With r2SCAN on HSE06 geometries, we obtain for a substitutional cadmium impurity at the gallium site neighboring a substitutional cadmium impurity at the gallium site in hexagonal GaN (charge -1, spin 1/2, about Cs symmetry, nucleus: Ga with 4 N at 1.92 to 1.96 Å, 5.04 Å from the atom with the most spin, mean of 2 alike) (remark: the isotropic part lacks core polarization; in a test radical the isotropic part was over 25% off the all-electron value) a Fermi contact term for ⁶⁹Ga of -13.9 MHz and a ⁶⁹Ga anisotropic hyperfine parameter b (A∥ = a + 2b) of 1.12 MHz.